glassy InGaZnO4, Ga atom (bonded to 4 O; 2.57 Å from the defect) at interstitial H (charge +1; as a hydroxyl; nearest metals In at 2.5 Å, Ga at 2.6 Å, Ga at 2.7 Å, Zn at 2.7 Å and In at 3.0 Å) by LAK on r²SCAN geometries (remark: such values missed their lab check; a learned potential made the glass) -> quadrupole coupling C_Q of ⁷¹Ga -18.4 MHz